the gas-phase reaction HfCp2Cl2 → HfCp2Cl + Cl | r2SCAN-D4//PBE0-D3(BJ) (remark: not checked against measurements) | BDE_298 446.5 kJ/mol
gas-phase reaction AlH2I → AlHI + H | ωB97M-V//PBE0-D3(BJ) (remark: not checked against measurements) | BDE_298 349.2 kJ/mol | Gibbs free energy of reaction at 298 K and 1 bar 314 kJ/mol | Gibbs free energy of reaction at 500 K and 1 bar 289 kJ/mol | Gibbs free energy of reaction at 700 K and 1 bar 264 kJ/mol
gas-phase reaction Te(SH)2 → Te(SH) + SH | ωB97M(2)//PBE0-D3(BJ) (remark: not checked against measurements) | BDE_298 218.9 kJ/mol
gas-phase reaction HfCl3(Me-amd) → HfCl3 + Me-amd, Me-amd: N,N'-dimethylacetamidinato | CCSD(T)//PBE0-D3(BJ) (remark: not checked against measurements; the program warned about an electronic state) | BDE_298 518.1 kJ/mol
gas-phase reaction VCl2 → VCl + Cl | ωB97M-V//PBE0-D3(BJ) | BDE_298 459.0 kJ/mol | Gibbs free energy of reaction at 298 K and 1 bar 421 kJ/mol | Gibbs free energy of reaction at 500 K and 1 bar 393 kJ/mol | Gibbs free energy of reaction at 700 K and 1 bar 365 kJ/mol
the gas-phase reaction GePhCl3 → GeCl3 + Ph | r2SCAN-D4//PBE0-D3(BJ) (remark: not checked against measurements) | BDE_298 330.8 kJ/mol
the gas-phase reaction HfCl4(py) → HfCl4 + pyridine, py: pyridine | r2SCAN-D4//PBE0-D3(BJ) (remark: not checked against measurements) | BDE_298 90.7 kJ/mol
the gas-phase reaction Sr(OEt)2 → Sr(OEt) + OEt | ωB97M-V//PBE0-D3(BJ) (remark: not checked against measurements) | BDE_298 379.7 kJ/mol | Gibbs free energy of reaction at 298 K and 1 bar 334 kJ/mol | Gibbs free energy of reaction at 500 K and 1 bar 300 kJ/mol | Gibbs free energy of reaction at 700 K and 1 bar 266 kJ/mol
the gas-phase reaction ReCp(CO)3 → ReCp(CO)2 + CO | ωB97M-V//PBE0-D3(BJ) in PySCF (remark: not checked against measurements) | BDE_298 269.2 kJ/mol
the gas-phase reaction SnMe3(OMe) → SnMe2(OMe) + Me | PBE0-D3(BJ) | BDE_298 278.3 kJ/mol | ΔS<sub>rxn</sub> at 298 K and 1 bar 160 J/(mol K)
gas-phase reaction TeH(hmds) → TeH + hmds, hmds: bis(trimethylsilyl)amido | PBE0-D3(BJ) (remark: not checked against measurements; spin-orbit coupling is treated only roughly) | BDE_298 223.0 kJ/mol | ΔS<sub>rxn</sub> at 298 K and 1 bar 172 J/(mol K)
the gas-phase reaction Si(nPr)F3 → SiF3 + nPr | PBE0-D3(BJ) | BDE_298 394.7 kJ/mol | ΔS<sub>rxn</sub> at 298 K and 1 bar 190 J/(mol K)
gas-phase reaction HfF(OH)3 → Hf(OH)3 + F | CCSD(T)//PBE0-D3(BJ) (remark: not checked against measurements) | BDE_298 669.3 kJ/mol
gas-phase reaction Te(NHMe)2 → Te(NHMe) + NHMe | r2SCAN-D4//PBE0-D3(BJ) (remark: not checked against measurements) | BDE_298 179.9 kJ/mol
gas-phase reaction YCp2(OH) → YCp2 + OH | ωB97M(2)//PBE0-D3(BJ) (remark: not checked against measurements) | BDE_298 525.5 kJ/mol
gas-phase reaction AlI2 → AlI + I | ωB97M-V//PBE0-D3(BJ) (remark: not checked against measurements) | BDE_298 137.2 kJ/mol | Gibbs free energy of reaction at 298 K and 1 bar 107 kJ/mol | Gibbs free energy of reaction at 500 K and 1 bar 85 kJ/mol | Gibbs free energy of reaction at 700 K and 1 bar 64 kJ/mol
the gas-phase reaction Ag(acac) → Ag + acac, acac: acetylacetonato | ωB97M(2)//PBE0-D3(BJ) (remark: not checked against measurements) | BDE_298 240.6 kJ/mol
the gas-phase reaction BCl2(OiPr) → BCl(OiPr) + Cl | PBE0-D3(BJ) (remark: not checked against measurements) | BDE_298 494.2 kJ/mol | ΔS<sub>rxn</sub> at 298 K and 1 bar 142 J/(mol K)
gas-phase reaction TiCl3(SMe) → TiCl3 + SMe | r2SCAN-D4//PBE0-D3(BJ) (remark: not checked against measurements) | BDE_298 280.9 kJ/mol
gas-phase reaction In(vinyl)3 → In(vinyl)2 + vinyl | CCSD(T)//PBE0-D3(BJ) (remark: not checked against measurements) | BDE_298 304.7 kJ/mol
gas-phase reaction SeHMe → SeMe + H | r2SCAN-D4//PBE0-D3(BJ) | BDE_298 308.7 kJ/mol
gas-phase reaction Hf(MeCp)Cl3 → Hf(MeCp)Cl2 + Cl | r2SCAN-D4//PBE0-D3(BJ) (remark: not checked against measurements) | BDE_298 487.9 kJ/mol
gas-phase reaction MoCl(NMe2)4 → Mo(NMe2)4 + Cl | ωB97M(2)//PBE0-D3(BJ) (remark: the functionals disagree widely) | BDE_298 292.0 kJ/mol
the gas-phase reaction GeH3(SMe) → GeH3 + SMe | ωB97M-V//PBE0-D3(BJ) (remark: not checked against measurements) | BDE_298 303.0 kJ/mol | Gibbs free energy of reaction at 298 K and 1 bar 258 kJ/mol | Gibbs free energy of reaction at 500 K and 1 bar 227 kJ/mol | Gibbs free energy of reaction at 700 K and 1 bar 196 kJ/mol